r2SCAN meta-GGA run on LaPr2NdN4 (space group P2/m) finished: minimum neodymium–nitrogen bond distance d_min = 2.60 Å, minimum praseodymium–nitrogen bond distance d_min = 2.60 Å, minimum lanthanum–nitrogen bond distance d_min = 2.62 Å